Compound	Space group	Method	Remark	Formation energy [eV per atom]
MgSiN2	P-6m2	PBEsol+D3(BJ)	-	0.31
Fe3GaP	Pm-3m	DFT-PBE	-	0.22
InCu2ScO4	C2/m	r2SCAN+D3(BJ)	doubtful: it includes the strain energy of another functional's geometry	-1.95
Mo2Ti2CN3	Pmm2	PET-MAD-S 1.6 (machine-learned potential)	-	-1.03